Calculated properties

| crystal | space group | system | theory | remark | electron affinity [eV] | experiment |
|---|---|---|---|---|---|---|
| lithium aluminum bromide (LiAlBr4) | Cmmm | (100) slab, 8.4-Å-thick slab | PW91 | - | 4.68 | - |
| aluminium selenide (Al2Se3) | Cc | (010) slab, 13.4-Å-thick slab | SCAN | - | 3.93 | - |
| Hf2SnS6 | C2/m | sheet, 1 layer | rSCAN | - | 5.52 | - |
| In6Ga2Se6TeS | - | atomically thin sheet | optB86b-vdW | doubtful | 4.48 | - |
| lead dichloride (PbCl2) | - | atomically thin sheet | DFT-HSE06 | - | 3.99 | - |
| MoSeTe | P63mc | atomically thin sheet, 3 ML | PBE+D3(BJ) | doubtful | 5.25 | - |
| Nb2AsP | Pc | (010) slab, 19.1-Å-thick slab | r2SCAN+D3(BJ)-ATM | - | 4.00 | - |
| 6H-zinc(II) sulfide | P63mc | (10-10) slab, 11.1-Å-thick slab | DFT-r2SCAN | - | 3.89 | ZnS (phase not stated): electron affinity 3.9 eV (300 K) |
| stishovite (silicon dioxide) | - | (001) slab, 6.7-Å-thick slab | PW91 | - | 4.73 | SiO2 (amorphous): electron affinity 0.9 eV (300 K, approximate) |
| β-TaNO | - | (010) slab, 7.6-Å-thick slab | DFT-PBE | - | 2.59 | - |
| γ-gallium(II) selenide | R3m | atomically thin sheet, 4 ML | DFT (LDA) | doubtful | 4.55 | GaSe (phase not stated): electron affinity 3.35 eV |
| Mg5SSe3Te | Imm2 | (100) slab, 8.6-Å-thick slab | AM05 | - | 3.14 | - |